Ge(100)-(2×1), with one Cl on each dimer atom, after adsorbing 0.8 O per nm², reaction 1/2 O2(g) → O(surface), 1.28 nm² cell
functional: HSE06//r²SCAN+rVV10
remark: r2SCAN+rVV10 missed its lab check on metals; a rebuilt layer, which a real surface needn't reach
mean energy of reaction for building up this coverage from zero: -2.33 eV

InP in P6_3mc, wurtzite structure, in shear on (10-10) along [-12-10], other stresses relaxed
functional: r2SCAN
G (small strain): 34 GPa

Ar/1H-WSe2 (one Ar atom, free-standing monolayer, one top-side V_Se)
functional: RPBE-D3(0) on r²SCAN+rVV10 geometries
remark: r2SCAN+rVV10 missed its lab check on the few such cases measured; new bonds form within the sheet; an electronic state is unsure
energy change from the free gas to the well inside the opening: 2.89 eV

(101) surface of α-cristobalite SiO2 with 4.9 Q³ silanols/nm², band of the bend of SiH bonded to two N and O (the higher in wavenumber of 2 such; one mode per cell) at the reacting site after the step O-SiMe3* + SiH(NMe2)3 → O-SiH(NMe2)2* + SiMe3(NMe2) (earlier: SiMe3(NMe2) binds at O-H and loses NMe2 as HNMe2), 1.6 nm² cell
functional: rev-vdW-DF2
remark: not checked against measurements; the product may have lower forms
infrared intensity per cell for polarization perpendicular to the surface: 5.9 km/mol

amorphous In-Ga-Zn-O (In:Ga:Zn = 3:1:1), H atom (neighbours Ga at 1.76 Å (which has 5 O), In at 1.88 Å (4 O); nearest O at 2.47 and 2.50 Å) at interstitial H (charge -1; as H on metal; nearest metals Ga at 1.8 Å, In at 1.9 Å, Zn at 3.0 Å, In at 3.4 Å and In at 3.4 Å)
functional: HSE06 on r²SCAN geometries
remark: such values missed their lab check, which had only other elements; a learned potential made the glass; usually not the lowest form at this charge
²H quadrupole coupling constant C_Q: 0.063 MHz
η (EFG): 0.24

hydroxylated (-111) face of monoclinic-phase HfO2 with singly coordinated OH at 2.3 nm⁻² and bridging OH at 2.3 nm⁻², band of the O-H stretch of hydrogen-bonded OH bonded to two Hf (one mode per cell) at the reacting site before the step O-H* + RuCp2 → O-Ru(C5H5)* + CpH, 1.3 nm² cell
functional: rev-vdW-DF2
average length of the stretching bonds: 1.011 Å

amorphous In-Zn-O with In:Zn = 2:1, H atom (neighbours In at 1.98 Å (which has 5 O), In at 2.13 Å (5 O); nearest O at 2.60 and 2.64 Å) at an O vacancy holding one H (charge +1; as H on metal; the missing O was bonded to 3 In and 1 Zn; nearest metals In at 1.9 Å, In at 2.3 Å, In at 2.3 Å, Zn at 2.7 Å and In at 3.3 Å)
functional: r2SCAN
remark: such values missed their lab check, which had only other elements; a learned potential made the glass
²H quadrupole coupling constant C_Q: 0.037 MHz
η (EFG): 0.34

RuTi in Pm-3m, Pd migration by the vacancy mechanism, on Ru's site, paired with a vacancy of Ru
functional: optB86b-vdW on r²SCAN geometries
remark: not checked against measurements; an upper bound; activation energies built on it missed their lab check
Em (3D): 3.89 eV
energy of the highest solute–vacancy exchange transition state above the lowest-energy solute–vacancy pair: 3.49 eV

O-vacancy defect with NH added, near the a-La2O3/a-SiO2 heterointerface, 1.8 Å into the amorphous La2O3 from interface 1
functional: HSE06
remark: one site in one model; the passivant doesn't stay bonded at the defect
total spin moment in charge state +6: 0.00 μB

hafnon (HfSiO4), Co(Hf), charge -2, spin 3/2, about Cs symmetry
functional: HSE06
spin population summed over all Co atoms: 2.81 electrons
spin population summed over all Hf atoms: 0.00 electrons
spin population summed over all O atoms: 0.18 electrons
spin population summed over all Si atoms: 0.01 electrons

amorphous In-Zn-O with In:Zn = 5:1, In atom (with a share of the trapped electrons; neighbours O at 2.06, 2.15, 2.18 and 2.27 Å; nearest metal In at 2.82 Å; 2.25 Å from the defect) at an O vacancy holding one H (charge -1; as H on metal; the missing O was bonded to 3 In; nearest metals In at 1.7 Å, In at 2.0 Å, In at 2.3 Å, In at 2.9 Å and Zn at 3.4 Å)
functional: r²SCAN ΔSCF
remark: not checked against measurements; a learned potential made the glass; the structure isn't a minimum in HSE06; it may ionize in a larger cell; metals trap two of the electrons, and in HSE06 such forms are almost never as stable as charge +1; without the cell's charged background, about 0.2 eV higher per unit of positive charge
In 3d XPS binding energy shift vs. the mean over In atoms in the defect-free film: -0.43 eV

β-Si3N4(0001) surface with 6.0 OH and 6.0 NH groups per nm², C atom (in C8H25N4Zr; bonded to 3 H and N; one of 8 alike) of reacted Zr(NMe2)4 (turned into C8H25N4Zr (with H from the slab, on O)), coverage 0.67 per nm²
functional: PBEsol ΔSCF on r²SCAN+rVV10 geometries
remark: its lab check passed, but had no case like this; the surface is metastable, as it has a lower form; other products may be lower
C 1s core-level binding energy (CLBE, from the surface's pre-adsorption vacuum level, aligned to one measured peak): 290.98 eV

clean Si(111) 2×2 surface with Si adatoms, reaction GeH3C4H9(g) → GeH2C4H9* + H* (dissociative adsorption; GeH2C4H9 goes to the Si adatom and H to the Si rest atom) at an adatom and the nearest rest atom (bare Si and bare Si), 1.54 nm² cell
functional: RPBE//r²SCAN+rVV10
remark: not checked against measurements
adsorption energy of the reactant before it reacts (negative values mean binding): 0.26 eV
reaction energy relative to the separated reactants: -1.36 eV

clean Ru(0001) surface, band of the antisymmetric C-H stretch of CH3 bonded to C (2 modes per cell) at the reacting site after the step EtSH → SEt* + H* (EtSH dissociates at a bond to H), 1.0 nm² cell
functional: rev-vdW-DF2
remark: not checked against measurements; the product may have lower forms
infrared intensity per cell for polarization perpendicular to the surface: 5.9 km/mol

HfZrO4 in Pc, Y(Hf), polar orthorhombic phase, Hf and Zr in alternate (001) planes, charge 0, spin 1/2, about C1 symmetry, nucleus: Zr with 7 O at 2.03 to 2.29 Å, 2.29 Å from the atom with the most spin
functional: DD-PBE0 on HSE06 geometries
remark: a lower, rearranged state exists; the defect's images may have set the spin's place; the isotropic part lacks core polarization
b(⁹¹Zr) (axial hf coupling, A∥ = a + 2b): -0.61 MHz

α-Al2O3 in R-3c, Ta(Al), charge +1, spin 1/2, about C1 symmetry, nucleus: Al with 6 O at 1.84 to 1.98 Å, 3.29 Å from the atom with the most spin
functional: DD-PBE0 on HSE06 geometries
remark: the isotropic part lacks core polarization
a_iso(²⁷Al): 21.2 MHz
b(²⁷Al) = (A∥ − A_iso)/2: 1.31 MHz